OH-terminated amorphous HfO2 (6.7 OH nm⁻²), reaction O-H* + Y(MeCp)3 → O-Y(MeCp)2* + MeCpH (Y(MeCp)3 = tris(methylcyclopentadienyl)yttrium) at a full inhibitor layer of butanethiol (bound by BuSH + OH* → C4H9S* + H2O; 3.3 per nm²), less one molecule per cell,, A = 1.19 nm² per cell by HSE06-D3(BJ)//r2SCAN+rVV10 (remark: not checked against measurements; an unconfirmed saddle; one patch of a glass that a learned potential made) -> apparent activation energy relative to the separated reactants -0.55 eV, ΔE‡ (from the adsorbed state) 0.89 eV, change in transition-state energy on inhibition, inhibited minus uninhibited, most favourable site on each surface 0.49 eV
OH-terminated amorphous SiO2 (4.1 OH nm⁻²), reaction O-[C5H10F3Si]* + Ru(EtCp)2 → O-Ru(EtCp)* + [C5H10F3Si]EtCp (Ru(EtCp)2 = bis(ethylcyclopentadienyl)ruthenium) at a full inhibitor layer of (dimethylamino)dimethyl(3,3,3-trifluoropropyl)silane (bound by SiMe2(C2H4CF3)(NMe2) + H* → SiC5H10F3* + C2H7N; 2.1 per nm²), less one molecule per cell,, A = 1.45 nm² per cell by r2SCAN+rVV10 (remark: not checked against measurements; a higher saddle may lie on the way; an unconfirmed saddle; one patch of a glass that a learned potential made; the slab has a lower form) -> apparent activation energy relative to the separated reactants 2.67 eV, ΔE‡ (from the adsorbed state) 3.83 eV
clean Ru(0001), reaction SiH2(NEt2)2 → SiH(NEt2)2* + H* (SiH2(NEt2)2 = bis(diethylamino)silane) at a full inhibitor layer of butanethiol (bound by BuSH → C4H9S* + ½ H2; 5.7 per nm²), less one molecule per cell,, A = 1.57 nm² per cell by r2SCAN+rVV10 (remark: not checked against measurements; an unconfirmed saddle) -> apparent activation energy relative to the separated reactants 0.28 eV, ΔE‡ (from the adsorbed state) 0.91 eV
bare TiN(100) slab, reaction [C11H19O2]* + Mo(CO)6 → [C11H19O2]Mo(CO)5* + CO at a full inhibitor layer of 2,2,6,6-tetramethyl-3,5-heptanedione (enol) (bound by Hthd → C11H19O2* + ½ H2; 1.7 per nm²), A = 1.78 nm² per cell by rev-vdW-DF2//r2SCAN+rVV10 (remark: not checked against measurements; from a constrained structure, not a true saddle) -> apparent activation energy relative to the separated reactants 2.18 eV
bare W(110), reaction [C5H4N]* + Mo(cht)(CO)3 → [C5H4N]Mo(cht)(CO)2* + CO (Mo(cht)(CO)3 = tricarbonyl(cycloheptatriene)molybdenum) at a full inhibitor layer of pyridine (bound by pyridine → C5H4N* + ½ H2; 4.7 per nm²), 1.48 nm² cell by optB88-vdW//r2SCAN+rVV10 (remark: not checked against measurements; a higher saddle may lie on the way; a spectator ligand has slipped on or left its metal; an unconfirmed saddle) -> apparent activation energy relative to the separated reactants 2.30 eV, ΔE‡ (from the adsorbed state) 3.06 eV
clean Cu(100), reaction Hf(NMe2)4 → Hf(NMe2)3* + NMe2* (Hf(NMe2)4 = tetrakis(dimethylamido)hafnium) at a full inhibitor layer of aniline (bound by aniline → C6H6N* + ½ H2; 3.9 per nm²), less one molecule per cell,, A = 1.01 nm² per cell by rev-vdW-DF2//r2SCAN+rVV10 (remark: not checked against measurements) -> apparent activation energy relative to the separated reactants 0.61 eV, ΔE‡ (from the adsorbed state) 1.54 eV, energy of the adsorbed products relative to the separated reactants 0.18 eV